DFT results

| Crystal | Symmetry | Case | Functional | Remark | Total (electronic + ionic) dielectric constant | expt. |
|---|---|---|---|---|---|---|
| spinel cadmium indate | Fd-3m, No. 227 | (110)-plane biaxial strain: -2% | r²SCAN | - | 10.0 | - |
| strontium stannate (SrSnO3) | R-3c, No. 167 | - | r²SCAN | - | 20.6 | SrSnO3 (perovskite, Pnma): static permittivity = 18 (ceramic, 293 K, at 1 MHz) |
| columbite titania | - | (001)-plane biaxial strain: -1.5%, cell clamped out of plane | r²SCAN | - | 54.2 | unstrained TiO2 (rutile, P42/mnm): static permittivity = 100 (static) |
| K3Ag3Bi2 | R-3m | - | r2SCAN+D3(BJ) | doubtful | 13.5 | - |